DFT results

r²SCAN predicts that RbTaF3 (Pm-3m) has a density of states within about 0.2 eV of the Fermi energy of 1.123 states/eV per atom.